First-principles data

Calculations on antimony at the tin position (Sb_{Sn}) in rhombohedral Mg2SnGeO6 (R3, No. 146) (sublattice concentration 1/4) with PBE yield a unit-cell parameter a of 5.201 Å, a unit cell dimension c of 13.90 Å, a doped-site bond distance d_avg, averaged over the 6 nearest neighbours of 2.150 Å and a volume change per atom of 0.661 %.
Calculations on orthorhombic Ta2MoWSe8 (tantalum molybdenum tungsten selenide) (Imm2, No. 44) with PBE+D3(BJ) yield a unit-cell parameter a of 3.353 Å, a b-axis length of 25.36 Å and a unit cell dimension c of 5.809 Å.
With PBEsol, we obtain for CuAu-I Al0.5In0.5As (+2.4% biaxial strain in the (001) plane, indexed on the ordered cell) a unit-cell parameter a of 4.258 Å and a unit cell dimension c of 5.704 Å.
With PBE, we obtain for bismuth at the tin position (Bi_{Sn}) in monoclinic SnSi5C6 (Cm, No. 8) (sublattice concentration 1/4) a unit-cell parameter a of 5.519 Å, a b-axis length of 9.576 Å, a unit cell dimension c of 5.509 Å, a doped-site bond distance d_avg, averaged over the 4 nearest neighbours of 2.195 Å and a volume change per atom of 0.534 %.